r²SCAN predicts that an O atom (bonded to 1 In, 1 Ga and 1 Zn at 1.84 to 2.12 Å) in reduced-density amorphous InGaZnO₄ (ρ = 4.75 g cm⁻³) (defect-free, melt-quenched sample 8) (remark: such values missed their lab check; a learned potential made the glass) has a quadrupole coupling C_Q of ¹⁷O of -4.15 MHz and a field-gradient asymmetry η of 0.68.